Calculated properties

| formula | symmetry | theory | result |
|---|---|---|---|
| Mn2GaCr3Se8 | R-3m | r²SCAN | maximum local magnetic moment 4.22 μB; magnetisation μ_0M 0.00 T; energetic preference for ferromagnetism over the lowest-lying alternative ordering -3 meV per magnetic atom |
| CaPr2YZn2 | P4/mmm | r²SCAN | atomic volume 29.2 Å3/atom |
| Sb2O2ClF | P-1 | rev-vdW-DF2 | density ρ 4.74 g cm⁻³; formation energy ΔE_cp relative to the most competing phases 20 meV atom⁻¹ |
| Cs2O | Pn-3m | r2SCAN+rVV10 | total magnetic moment per atom 0.00 μ_B/atom |